Simulation summary

Q: What does PBEsol give for substitutional Mn on the Mg site in Gd₃MgO (space group No. 166) (1 in 6)?
A: The lattice constant a is 6.779 Å, the lattice constant c is 8.342 Å, the average nearest-neighbor distance at the 12-coordinate dopant site is 3.367 Å and the change in average atomic volume is -0.929 %.

Q: What does PBEsol give for RhRuZrMg(110) surface (space group No. 216) (4.5 Å film)?
A: The γ_surf is 1.96 J/m².

Q: What does WC give for CdZn₂HgS₄ (space group No. 6)?
A: The heat of formation is -0.70 eV/atom.

Task: estimate the r2SCAN result for TiIr2In (space group P4/mmm).
Answer: lattice constant a 2.990 Å, lattice constant c 7.119 Å, density 14.27 g/cm3, average nearest-neighbor distance ⟨dNN⟩ 2.708 Å and minimum interatomic distance 2.648 Å

Q: What does PBEsol give for substitutional Ge on the Sb site in Sr₄SbP₂ (space group No. 122) (1 in 4)?
A: The energy of substitution is 1.41 eV.

Q: What does WC give for Au₄Nb (space group No. 87)?
A: The DOS near EF (about ±0.2 eV) is 0.919 states/eV per atom.

Task: estimate the HISS result for Sn substituting for Si in Ta3Si2 (space group P4/mbm) (1 in 12).
Answer: DOS near EF (about ±0.4 eV) 0.379 states/eV per atom

Q: What does r2SCAN give for PtSnO₄(100) surface (space group No. 65) (6.5 Å film)?
A: The calculated minimum direct band gap is 0.604 eV.